Calculated properties

Formula  Functional  Remark  Result
dissociation of adsorbed Al(CH$_3$)F$_2$ into adsorbed AlF$_2$ and CH$_3$ on the Al-terminated Al$_3$Ta(110) surface  harmonic transition-state theory on RPBE//rev-vdW-DF2  -  log10 of the forward rate constant in s⁻¹ at 200 °C 2.2; log10 of the forward rate constant in s⁻¹ at 300 °C 4.0; log10 of the forward rate constant in s⁻¹ at 400 °C 5.3; base-10 logarithm of the per-site reverse rate constant in s⁻¹ at 300 °C and unit coverages 9.7; base-10 logarithm of the reactive sticking coefficient at 300 °C -1.4
reaction Zn(N(CH3)2)(C2H5)* → Zn(N(CH3)2)* + C2H5* on Mo(110)  harmonic transition-state theory on r2SCAN+rVV10//rev-vdW-DF2  the same calculation in rev-vdW-DF2 missed its lab check on barriers  log10 of the forward rate constant in s⁻¹ at 200 °C 9.6; log10 of the forward rate constant in s⁻¹ at 300 °C 9.9; log10 of the forward rate constant in s⁻¹ at 400 °C 10.1; base-10 logarithm of the per-site reverse rate constant in s⁻¹ at 300 °C and unit coverages 4.7; base-10 logarithm of the reactive sticking coefficient at 300 °C 0.0
the reaction SiI2* → SiI* + I* on Si-terminated TaSi2(10-12)  harmonic transition-state theory on rev-vdW-DF2  this method missed its lab check on barriers  log10 of the forward rate constant in s⁻¹ at 200 °C 12.5; log10 of the forward rate constant in s⁻¹ at 300 °C 12.5; log10 of the forward rate constant in s⁻¹ at 400 °C 12.5; base-10 logarithm of the reactive sticking coefficient at 300 °C 0.0
bond scission of adsorbed Al(CH$_3$)$_2$Cl that gives Al(CH$_3$)$_2$* and Cl* on nickel (111)  harmonic transition-state theory on r2SCAN+rVV10//rev-vdW-DF2  the same calculation in rev-vdW-DF2 missed its lab check on barriers; a bond is so stretched that an adsorbate may be little more than its pieces; a pose with a barely broken bond is lower; the path may not begin at the reactant's pose; it probably has a faster way to split  log10 of the forward rate constant in s⁻¹ at 200 °C 12.2; log10 of the forward rate constant in s⁻¹ at 300 °C 12.2; log10 of the forward rate constant in s⁻¹ at 400 °C 12.2